DFT results

Calculations on Co2Ag (space group I4/mmm, no. 139) with DFT (LDA) yield a theoretical bandgap of 0.0 eV. Calculations on C6H6BIO2 (space group P-1, no. 2) (at 0.5 GPa) with DD-r2SCANH yield a theoretical bandgap of 5.8 eV. Calculations on C6H6O4 (space group P21) (at 2 GPa) with r2SCANh yield a theoretical minimum vertical band gap of 4.240 eV. Calculations on NbMoSe5 (space group P21/m, no. 11) with r2SCAN+rVV10 yield a N(E) within ~0.4 eV of EF of 0.217 states/eV per atom. Calculations on In4BN4Sb (space group R3m, no. 160) with rev-vdW-DF2 yield a cell volume per atom of 17 Å3/atom. With hybrid DFT (HSE06), we obtain for Ti3Nb2Cr2 (space group C2/m) an enthalpy of formation of 0.4 eV per atom. With TM, we obtain for YPdHg (space group P-62m, no. 189) (remark: doubtful: it includes the strain energy of another functional's geometry) an enthalpy of formation of -0.7 eV per atom. With M08-HX, we obtain for AgBSe2 (space group I-42d) a theoretical bandgap of 4.7 eV. Calculations on MgGa2Se4 (space group P-42m, no. 111) (on the lattice of MgIn2Se4) with MS-B86bl (remark: doubtful) yield a hole effective mass (harmonic mean over directions) of 0.637 m_e. With PET-OMat-S (machine-learned potential), we obtain for HoTeH (space group P-6m2, no. 187) (remark: not the ground state) a C44 of 62.36 GPa, a Hill-averaged Poisson ratio of 0.212, a speed of sound (longitudinal, polycrystalline) of 4.035 km s⁻¹, a shear sound speed (polycrystalline) of 2.439 km s⁻¹ and a Debye temperature (elastic) of 299.6 K. With DFT (r2SCAN), we obtain for TbPtC2 (space group Amm2, no. 38) (+2% uniaxial strain along [100], other dimensions held) (remark: doubtful: the cells may be in different spin or electronic states, so their differences needn't come from the stated change) a N(E) within ~0.2 eV of EF of 1.196 states/eV per atom, a mean Fermi speed of 1.013 10⁵ m/s, a spin polarisation of the electronic states near the Fermi level of -84.51 % and a largest local spin magnetic moment μ_spin of 5.682 Bohr magnetons. Calculations on ordered Cs0.5K0.5GeAs (space group P3m1, no. 156) with DFT-PBEsol yield a cell volume per atom of 29 Å3/atom. Calculations on Ti2ZnN (space group P63/mmc) with DFT (LDA) yield a theoretical bandgap of 0.0 eV. With DFT-PBEsol, we obtain for Li2HfF6 (space group P-31m) (at 9 GPa) a lowest optical-branch frequency at the BZ center (negative for an imaginary mode) of 134.5 cm⁻¹, a direction-averaged optical dielectric constant of 2.428, a polarization-averaged long-wavelength refractive index of 1.558 and a linear birefringence (e-ray index minus o-ray index) of 0.002. With DFT-PBEsol, we obtain for ZnGa2SnN4 (space group Pm, no. 6) a Hill shear modulus of 82.34 GPa, a Young's modulus (Voigt–Reuss–Hill average) of 211.7 GPa, a Hill-averaged Poisson ratio of 0.285, a speed of sound (longitudinal, polycrystalline) of 6.563 km s⁻¹ and a shear sound speed (polycrystalline) of 3.597 km s⁻¹. Calculations on Ti3VAl2N2 (space group P-3m1, no. 164) with PET-OMat-S (machine-learned potential) yield an enthalpy of formation of -1.1 eV per atom. Calculations on BaPb2 (space group P-3m1, no. 164) with DFT (r2SCAN) yield a theoretical bandgap of 0.0 eV. With PET-OMat-S (machine-learned potential), we obtain for NiPtBi2O8 (space group P2/m, no. 10) a cell volume per atom of 13 Å3/atom. Calculations on ordered Mg0.6Hg0.4S0.2Te0.8 (space group R3m, no. 160) (+2% uniaxial strain along [1-100]) with WC yield an energy relative to the unstrained structure of 1.527 meV atom⁻¹ and a uniaxial normal stress (compression negative) of 0.799 GPa. Calculations on BeCd3Se2Te2 (space group Pmm2) with DFT-PBEsol yield an enthalpy of formation of -0.4 eV per atom. With rev-vdW-DF2, we obtain for InS (space group P63/mmc, no. 194) an average electron effective mass of 0.13 m_e. In the lab, InS (orthorhombic, Pnnm) shows an electron mass of 0.4 m_e. With DFT-PBEsol, we obtain for Mg2Ti4CN (space group P-3m1, no. 164) (-3% uniaxial strain along [0001]) a N(E) within ~0.2 eV of EF of 0.701 states/eV per atom, an energy relative to the unstrained structure of 8.494 meV atom⁻¹ and a uniaxial normal stress (compression negative) of -6.205 GPa. Calculations on Lu2S3 (space group Pnma, no. 62) with DFT (r2SCAN) yield a cell volume per atom of 20 Å3/atom. Calculations on ZrCo6Ge4Si2 (space group P-6m2, no. 187) with DFT (LDA) yield a N(E) within ~0.4 eV of EF of 0.702 states/eV per atom.